With PBEsol, we obtain for an atomically thin sheet of Mn2AsPS6 a unit-cell edge length a of 5.886 angstrom, an average nearest-neighbour interatomic distance of 2.184 angstrom and a vertical distance between the top and bottom atoms of 3.096 angstrom.

Calculations on a sheet of NbWSe4 with WC yield an E_vac − E_F of 5.40 eV.

With r2SCAN, we obtain for the hafnium tungsten carbide Hf3W3C5 (Cm, monoclinic) ((001)-plane biaxial strain: +1%) a unit-cell edge length a of 5.530 angstrom, a b of 9.561 angstrom, a c lattice constant of 5.471 angstrom, a ρ of 14.00 g/cm3, an average nearest-neighbour interatomic distance of 2.127 angstrom and a minimum distance from W to its nearest neighbors of 2.063 angstrom.

Calculations on the gold aluminum chloride AuAlCl4 (C2/m, monoclinic) with PBE+D3(BJ) yield a unit-cell edge length a of 11.61 angstrom, a b of 3.455 angstrom, a c lattice constant of 7.053 angstrom, a ρ of 4.395 g/cm3, an average nearest-neighbour interatomic distance of 2.397 angstrom and a cell angle beta (conventional cell) of 102.3 degrees.